Computed values

| crystal | symmetry | theory | result |
|---|---|---|---|
| La3RhPt2Sn3 | P-62m | PET-MAD-S 1.6 (machine-learned potential) | modulus of rigidity (Hill average) 41.26 GPa; Young's modulus (Voigt–Reuss–Hill average) 106.7 GPa; elastic constant C11 131.6 GPa; elastic constant C12 47.11 GPa; elastic constant C13 70.85 GPa; elastic constant C33 139.3 GPa |
| CrPt4 | I4/m | PET-OMat-S (machine-learned potential) | modulus of rigidity (Hill average) 80.49 GPa; Young's modulus (Voigt–Reuss–Hill average) 214.0 GPa; elastic constant C11 301.9 GPa; elastic constant C12 147.0 GPa; elastic constant C13 176.0 GPa; elastic constant C33 280.7 GPa |
| RbFeO6I | P312, No. 149 | PBEsol | modulus of rigidity (Hill average) 27.07 GPa; Young's modulus (Voigt–Reuss–Hill average) 70.06 GPa; elastic constant C11 165.2 GPa; elastic constant C12 75.47 GPa; elastic constant C13 19.50 GPa; elastic constant C33 54.01 GPa |
| Co2Ag | P-3m1 | EAM (force field) | modulus of rigidity (Hill average) 50.24 GPa; Young's modulus (Voigt–Reuss–Hill average) 135.6 GPa; elastic constant C11 217.7 GPa; elastic constant C12 127.7 GPa; elastic constant C13 101.8 GPa; elastic constant C33 252.3 GPa |
| Rb3KZnP2 | R3m, No. 160 | PBEsol | modulus of rigidity (Hill average) 7.88 GPa; Young's modulus (Voigt–Reuss–Hill average) 20.42 GPa; maximum zone-centre phonon frequency ω_max of the modelled cell 408.7 cm⁻¹; mixing enthalpy with respect to R-3m K4ZnP2 and R-3m Rb4ZnP2 5.361 meV per atom; ν_VRH 0.295; polycrystalline longitudinal elastic wave velocity v_l 3.129 km s⁻¹ |
| BaYLiSe3 | P21/m, No. 11 | r2SCAN | modulus of rigidity (Hill average) 25.93 GPa; Young's modulus (Voigt–Reuss–Hill average) 64.83 GPa; maximum zone-centre phonon frequency ω_max of the modelled cell 402.1 cm⁻¹; ν_VRH 0.250; polycrystalline longitudinal elastic wave velocity v_l 4.093 km s⁻¹; polycrystalline transverse sound velocity 2.362 km s⁻¹ |
| Ba4AuAg2 | C2/m, No. 12 | PET-OMAD-S (machine-learned potential) | modulus of rigidity (Hill average) 9.56 GPa; Young's modulus (Voigt–Reuss–Hill average) 24.71 GPa; ν_VRH 0.293; polycrystalline longitudinal elastic wave velocity v_l 2.360 km s⁻¹; polycrystalline transverse sound velocity 1.278 km s⁻¹; elastic-constant Debye temperature T_D 125.2 K |
| YGaSe2 | R3m | PBEsol | modulus of rigidity (Hill average) 24.15 GPa; Young's modulus (Voigt–Reuss–Hill average) 60.43 GPa; ν_VRH 0.251; polycrystalline longitudinal elastic wave velocity v_l 3.703 km s⁻¹; polycrystalline transverse sound velocity 2.135 km s⁻¹; elastic-constant Debye temperature T_D 242.0 K |
| NaLiMn2Cl6 | R3, No. 146 | SevenNet-0 (machine-learned potential) | modulus of rigidity (Hill average) 9.41 GPa; Young's modulus (Voigt–Reuss–Hill average) 24.61 GPa; maximum zone-centre phonon frequency ω_max of the modelled cell 235.7 cm⁻¹; mixing enthalpy with respect to R-3 NaMnCl3 and R-3 LiMnCl3 2.721 meV per atom; ν_VRH 0.307; polycrystalline longitudinal elastic wave velocity v_l 3.618 km s⁻¹ |
| Cd3HgSSe3 | Amm2, No. 38 | PBEsol | modulus of rigidity (Hill average) 15.56 GPa; Young's modulus (Voigt–Reuss–Hill average) 42.63 GPa; maximum zone-centre phonon frequency ω_max of the modelled cell 261.4 cm⁻¹; mixing enthalpy with respect to Amm2 Cd4SSe3 and Amm2 Hg4SSe3 5.686 meV per atom; ν_VRH 0.370; polycrystalline longitudinal elastic wave velocity v_l 3.509 km s⁻¹ |
| Sc8TeS3 | I4mm | PET-MAD-S 1.6 (machine-learned potential) | modulus of rigidity (Hill average) 31.67 GPa; Young's modulus (Voigt–Reuss–Hill average) 81.17 GPa; maximum zone-centre phonon frequency ω_max of the modelled cell 290.8 cm⁻¹; ν_VRH 0.281; polycrystalline longitudinal elastic wave velocity v_l 5.328 km s⁻¹; polycrystalline transverse sound velocity 2.939 km s⁻¹ |
| Cs2RbCr3Se6 | Cm, No. 8 | PET-OMat-S (machine-learned potential) | modulus of rigidity (Hill average) 24.22 GPa; Young's modulus (Voigt–Reuss–Hill average) 60.87 GPa; maximum zone-centre phonon frequency ω_max of the modelled cell 243.2 cm⁻¹; mixing enthalpy with respect to R3m RbCrSe2 and R3m CsCrSe2 2.818 meV per atom; ν_VRH 0.257; polycrystalline longitudinal elastic wave velocity v_l 3.791 km s⁻¹ |
| Ba2SrMgSi2 | Pmc21, No. 26 | MACE-MPA-0 (machine-learned potential) | modulus of rigidity (Hill average) 19.13 GPa; Young's modulus (Voigt–Reuss–Hill average) 48.78 GPa; maximum zone-centre phonon frequency ω_max of the modelled cell 236.1 cm⁻¹; mixing enthalpy with respect to Pnma BaSrSi and Pnma BaMgSi 19.38 meV per atom; ν_VRH 0.275; polycrystalline longitudinal elastic wave velocity v_l 3.983 km s⁻¹ |
| PdAuIn2 | Fm-3m, No. 225 | MACE-MPA-0 (machine-learned potential) | modulus of rigidity (Hill average) 10.88 GPa; Young's modulus (Voigt–Reuss–Hill average) 31.32 GPa; elastic constant C11 96.18 GPa; elastic constant C12 80.67 GPa; elastic constant C44 13.66 GPa; ν_VRH 0.439 |
| Ti4Si5Ge3 | Cm | PET-OMat-S (machine-learned potential) | modulus of rigidity (Hill average) 76.82 GPa; Young's modulus (Voigt–Reuss–Hill average) 189.2 GPa; mixing enthalpy with respect to Cmcm TiSi2 and Cmcm TiGe2 21.28 meV per atom; ν_VRH 0.231; polycrystalline longitudinal elastic wave velocity v_l 6.609 km s⁻¹; polycrystalline transverse sound velocity 3.907 km s⁻¹ |
| BeHgS2 | I-42d, No. 122 | MACE-MPA-0+D3(BJ) (machine-learned potential) | modulus of rigidity (Hill average) 31.46 GPa; Young's modulus (Voigt–Reuss–Hill average) 83.36 GPa; elastic constant C11 110.4 GPa; elastic constant C12 68.73 GPa; elastic constant C13 67.56 GPa; elastic constant C33 91.15 GPa |
| CaLa3InSnGe4 | Pm, No. 6 | SevenNet-l3i5 (machine-learned potential) | modulus of rigidity (Hill average) 19.81 GPa; Young's modulus (Voigt–Reuss–Hill average) 53.09 GPa; maximum zone-centre phonon frequency ω_max of the modelled cell 179.9 cm⁻¹; mixing enthalpy with respect to P4/m La4InSnGe4 and P4/m Ca4InSnGe4 -3.539 meV per atom; ν_VRH 0.340; polycrystalline longitudinal elastic wave velocity v_l 3.621 km s⁻¹ |
| Ti4TaRu5 | P4/mmm, No. 123 | MACE-MPA-0 (machine-learned potential) | modulus of rigidity (Hill average) 83.51 GPa; Young's modulus (Voigt–Reuss–Hill average) 223.4 GPa; elastic constant C11 369.6 GPa; elastic constant C12 143.3 GPa; elastic constant C13 175.2 GPa; elastic constant C33 337.1 GPa |
| Zr4Ti4Cu3Ag | Cm, No. 8 | PET-OMat-S (machine-learned potential) | modulus of rigidity (Hill average) 44.39 GPa; Young's modulus (Voigt–Reuss–Hill average) 117.0 GPa; maximum zone-centre phonon frequency ω_max of the modelled cell 267.0 cm⁻¹; mixing enthalpy with respect to I4mm ZrTiAg and I4mm ZrTiCu 14.77 meV per atom; ν_VRH 0.318; polycrystalline longitudinal elastic wave velocity v_l 5.017 km s⁻¹ |
| KRbAsOF5 | Imm2, No. 44 | HSE06 | modulus of rigidity (Hill average) 7.82 GPa; Young's modulus (Voigt–Reuss–Hill average) 20.59 GPa; mixing enthalpy with respect to I4mm Rb2AsOF5 and I4mm K2AsOF5 3.147 meV per atom; ν_VRH 0.316; polycrystalline longitudinal elastic wave velocity v_l 2.956 km s⁻¹; polycrystalline transverse sound velocity 1.533 km s⁻¹ |
| RuRhCo3 | Cm, No. 8 | PET-OMat-S (machine-learned potential) | modulus of rigidity (Hill average) 110.0 GPa; Young's modulus (Voigt–Reuss–Hill average) 247.0 GPa; ν_VRH 0.123; polycrystalline longitudinal elastic wave velocity v_l 4.921 km s⁻¹; polycrystalline transverse sound velocity 3.226 km s⁻¹; elastic-constant Debye temperature T_D 460.0 K |
| Sr2SbNO3 | Cmcm, No. 63 | MACE-MPA-0 (machine-learned potential) | modulus of rigidity (Hill average) 60.74 GPa; Young's modulus (Voigt–Reuss–Hill average) 151.9 GPa; maximum zone-centre phonon frequency ω_max of the modelled cell 870.3 cm⁻¹; ν_VRH 0.251; polycrystalline longitudinal elastic wave velocity v_l 5.721 km s⁻¹; polycrystalline transverse sound velocity 3.300 km s⁻¹ |
| Ga3BNP3 | Cm, No. 8 | PBEsol | modulus of rigidity (Hill average) 74.31 GPa; Young's modulus (Voigt–Reuss–Hill average) 184.3 GPa; ν_VRH 0.240; hardness (Vickers, empirical estimate) 11.22 GPa; polycrystalline longitudinal elastic wave velocity v_l 6.998 km s⁻¹; polycrystalline transverse sound velocity 4.093 km s⁻¹ |
| Ag3Cu2 | P4/nmm, No. 129 | EAM (force field) | modulus of rigidity (Hill average) 29.35 GPa; Young's modulus (Voigt–Reuss–Hill average) 81.04 GPa; elastic constant C11 147.5 GPa; elastic constant C12 79.68 GPa; elastic constant C13 109.3 GPa; elastic constant C33 128.9 GPa |
| Hf6Zr2C4N | C2/m, No. 12 | PET-MAD-S 1.6 (machine-learned potential) | modulus of rigidity (Hill average) 109.8 GPa; Young's modulus (Voigt–Reuss–Hill average) 262.3 GPa; maximum zone-centre phonon frequency ω_max of the modelled cell 628.3 cm⁻¹; mixing enthalpy with respect to R-3m Hf8C4N and R-3m Zr8C4N -0.729 meV per atom; ν_VRH 0.194; polycrystalline longitudinal elastic wave velocity v_l 5.120 km s⁻¹ |
| In2AlPSbAs | Pm, No. 6 | PET-OMAD-S (machine-learned potential) | modulus of rigidity (Hill average) 25.47 GPa; Young's modulus (Voigt–Reuss–Hill average) 66.29 GPa; maximum zone-centre phonon frequency ω_max of the modelled cell 407.1 cm⁻¹; mixing enthalpy with respect to Pm In2AlPAs2 and Pm In2AlPSb2 2.176 meV per atom; ν_VRH 0.301; hardness (Vickers, empirical estimate) 3.846 GPa |
| SrCuAs | P-6m2, No. 187 | PET-OMat-S (machine-learned potential) | modulus of rigidity (Hill average) 36.79 GPa; Young's modulus (Voigt–Reuss–Hill average) 90.16 GPa; elastic constant C11 128.4 GPa; elastic constant C12 30.68 GPa; elastic constant C13 24.93 GPa; elastic constant C33 85.19 GPa |
| Ga4NP2Sb | P3m1, No. 156 | MACE-MPA-0 (machine-learned potential) | modulus of rigidity (Hill average) 22.29 GPa; Young's modulus (Voigt–Reuss–Hill average) 59.52 GPa; elastic constant C11 75.59 GPa; elastic constant C12 42.50 GPa; elastic constant C13 48.11 GPa; elastic constant C33 133.9 GPa |
| Zn2Si2P3Sb | C2, No. 5 | HSE06 | modulus of rigidity (Hill average) 50.20 GPa; Young's modulus (Voigt–Reuss–Hill average) 124.6 GPa; ν_VRH 0.241; polycrystalline longitudinal elastic wave velocity v_l 6.080 km s⁻¹; polycrystalline transverse sound velocity 3.552 km s⁻¹; elastic-constant Debye temperature T_D 425.4 K |
| CsIF6 (cesium hexafluoroiodate(V)) | R-3, No. 148 | PBEsol | modulus of rigidity (Hill average) 5.51 GPa; Young's modulus (Voigt–Reuss–Hill average) 13.65 GPa; elastic constant C11 19.18 GPa; elastic constant C12 4.32 GPa; elastic constant C13 2.80 GPa |
| La8AuZn2 | C2/m, No. 12 | PET-OMAD-S (machine-learned potential) | modulus of rigidity (Hill average) 6.48 GPa; Young's modulus (Voigt–Reuss–Hill average) 18.42 GPa; ν_VRH 0.421; polycrystalline longitudinal elastic wave velocity v_l 2.511 km s⁻¹; polycrystalline transverse sound velocity 0.930 km s⁻¹; elastic-constant Debye temperature T_D 102.3 K |
| Cd2Hg2SSe3 | Amm2, No. 38 | Stillinger-Weber (force field) | modulus of rigidity (Hill average) 26.27 GPa; Young's modulus (Voigt–Reuss–Hill average) 68.04 GPa; maximum zone-centre phonon frequency ω_max of the modelled cell 341.9 cm⁻¹; mixing enthalpy with respect to Amm2 Cd4SSe3 and Amm2 Hg4SSe3 0.189 meV per atom; ν_VRH 0.295; polycrystalline longitudinal elastic wave velocity v_l 3.634 km s⁻¹ |